DFT results

Within r²SCAN (CP2K, on a learned potential's structure, mesh ang: 28, transmission mesh ang: 130), a Σ11(332) grain boundary in copper with oxygen occupying interstitial position 2 is found to have a RA of 0.466 fΩ m².